the reaction HCOOH* → CHOH* + O* on Ir(211) precovered with 1.6 hfac per nm², 1.82 nm² cell, hfac: hexafluoroacetylacetonate / optB88-vdW//rev-vdW-DF2 (remark: the same calculation in rev-vdW-DF2 missed its lab check on clean surfaces' barriers; the clean surface's cell may differ in width) / transition-state destabilization relative to the clean surface, both energies referenced to the gas (positive = less stable): -0.03 eV
the reaction Ru(dmbd)(CO)3(g) + Al(C2H5)3(g) → RuAl(s) + dmbd(g) + 3 C2H4(g) + 3 CO(g) + 3/2 H2(g), dmbd: 2,3-dimethylbutadiene / CCSD(T) with measured sublimation enthalpies and rev-vdW-DF2's formation energy of the solid / Δ_rH(298 K): 2.89 eV
N adsorbed on Cu(110), 1.8 N/nm², most stable site / rev-vdW-DF2 / maximum host-atom displacement Δr_max: 0.33 angstrom / deformation energy E_def of the host lattice: 0.46 eV
am-Ga₂O₃, Ga atom (bonded to 4 O; 3.90 Å from the defect) at an O vacancy (charge +2; the missing O was bonded to 3 Ga; nearest metals Ga at 1.6 Å, Ga at 2.0 Å, Ga at 2.1 Å, Ga at 3.6 Å and Ga at 3.6 Å) / r2SCAN (remark: not checked against measurements; a learned potential made the glass; includes a lasting rearrangement of the glass; without the cell's charged background, about 0.2 eV higher per unit of positive charge; with the core hole its sign may differ) / initial-state gallium 1s core-electron binding energy minus its mean value in the film without defects: 0.57 eV / initial-state ΔBE(Ga 1s) vs. the same atom without the defect: 0.01 eV
scission of surface-bound CH₂OH into surface-bound CH₂ and OH on Rh(100) / optB88-vdW//rev-vdW-DF2 (remark: the same calculation in rev-vdW-DF2 missed its lab check) / activation barrier relative to the adsorbed reactant: 0.64 eV
SiO₂(101) (α-cristobalite, 4.9 single silanols/nm²), reaction Ge-O-H* + SiMe3(NMe2) → Ge-O-SiMe3* + HNMe2 (next cycle's ligand exchange; following O-H* + GeCl4 → O-GeCl3* + HCl and then O-GeCl3* + H2O → O-GeCl2(OH)* + HCl and then O-GeCl2(OH)* + H2O → O-GeCl(OH)2* + HCl and then O-GeCl(OH)2* + H2O → O-Ge(OH)3* + HCl; the grafted Ge is bonded to one O of the surface), simulation cell of area 1.63 nm² / r2SCAN+rVV10 (remark: not checked against measurements) / E(pre-reaction complex) − E(surface) − E(gas-phase reactant): -0.98 eV / E(separated products) − E(separated reactants): -1.03 eV / ΔE_rxn from separated reactants to products still adsorbed on the surface: -1.37 eV / desorption energy E_des of the gaseous product: 0.34 eV
Zn₄SeS₃ in P4̄3m, C substituting for Zn (CZn), chemically ordered alloy / HSE06 / C–S nearest-neighbour bond length for charge -2: 1.64 angstrom / C off-site displacement, q = -2: 2.73 angstrom
bare W(110), C atom (bonded to 3 H and N; one of 6 alike) of intact adsorbed HfCp(NMe2)3, coverage 0.88 per nm² / r2SCAN+rVV10 (remark: partly dissociated, with a bond stretched by over 18%) / vertical position with respect to the top non-H surface atom prior to adsorption: 5.1 angstrom